formula & space group & case & measured & theory & remark & result \\
\hline
TiSi2C3 & P3m1 & - & - & HSEsol & - & theoretical minimum direct band gap 1.314 eV \\
potassium hexabromoselenate(IV) (K$_{2}$SeBr$_{6}$) & No. 225 & +1% uniaxial strain along [110], other dimensions held & - & r2SCAN & doubtful & CBM effective mass 0.37 m₀ \\
Hf3Al3C5 & P63/mmc & - & - & PBEsol & - & cell parameter a 3.308 angstrom; c lattice constant 27.26 angstrom; crystal density 8.700 g cm⁻³; mean nearest-neighbour distance 2.121 angstrom; smallest first-neighbour distance of carbon 1.910 angstrom; largest C–ligand distance in the first coordination shell 2.336 angstrom \\
PdInSn & No. 156 & - & - & PBE & - & crystal density 8.521 g cm⁻³; mean nearest-neighbour distance 2.775 angstrom; cell parameter a 3.422 angstrom; c lattice constant 6.531 angstrom; ⟨d$_{NN}$⟩ (Pd site, 6-fold coordination) 2.783 angstrom \\
α-titanium & - & - & bulk modulus = 107 GPa (hcp, polycrystal) & MEAM (force field) & - & bulk modulus B 111 GPa \\
In$_{2}$Mn$_{4}$O$_{9}$ & No. 12 & - & - & r2SCAN & - & largest on-site spin moment 3.770 μ_B \\
InGaO3 & Cm & +3% uniaxial strain along [010] & - & PBE+D3 & - & CBM effective mass 0.16 m₀ \\
Al$_{2}$AsSb & No. 115 & - & - & PBE & - & elastic stiffness c33 88.51 GPa; elastic stiffness c44 42.29 GPa; ν (Hill average) 0.255; empirically predicted hardness H$_{V}$ 5.067 GPa; polycrystalline longitudinal sound velocity 5.117 km s⁻¹; polycrystalline shear wave velocity 2.934 km s⁻¹ \\
wurtzite aluminium antimonide & - & +4.5% shear strain between [1-100] and [0001] & unstrained AlSb (F-43m): band gap = 1.6 eV (300 K) & GW (G₀W₀@PBE) & - & theoretical band gap 1.49 eV \\
V$_{5}$CN$_{4}$ & No. 166 & at 3 GPa & - & r2SCAN & - & mean atomic volume 8.6 Å³ per atom \\
InGaAl2O6 & #146 & under uniaxial strain of +3% in the [11-20] direction, other dimensions fixed & - & optB88-vdW & doubtful & hole effective mass (harmonic mean over directions) 1.765 m₀ \\
LiNbO3-type InFeO$_{3}$ & - & - & - & PBEsol & not the ground state; doubtful & heat of formation -1.38 eV atom⁻¹ \\
AlB$_{3}$N$_{4}$ & No. 44 & at 3 GPa & - & rev-vdW-DF2 & doubtful & hole effective mass (harmonic mean over directions) 1.086 m₀ \\
PbSnCdCl6 & P312 & - & - & WC & doubtful & hole effective mass (harmonic mean over directions) 0.840 m₀ \\
NiPdGeSi & No. 31 & - & - & PBE & - & N(E) within ~0.2 eV of E$_{F}$ 0.297 states/eV per atom \\
Ti$_{5}$Sn$_{3}$ & No. 193 & +2.4% biaxial strain in the (0001) plane & - & PBE & - & N(E) within ~0.4 eV of E$_{F}$ 0.990 states/eV per atom; strain-induced change in total energy 16.91 meV/atom; avg. in-plane stress (+ = tension) 5.831 GPa \\